Computed values

gallium nitride, Fe(Ga)–N(i) center, charge +1, spin 5/2, about C1 symmetry, nucleus: Ga with 4 N at 1.89 to 2.09 Å, 3.48 Å from the atom with the most spin
functional: r2SCAN on HSE06 geometries
remark: a state with opposed spins is lower; not HSE06's ground state
⁶⁹Ga quadrupolar coupling constant CQ: 64.3 MHz
Voronoi atomic spin population ρ: 0.026 electrons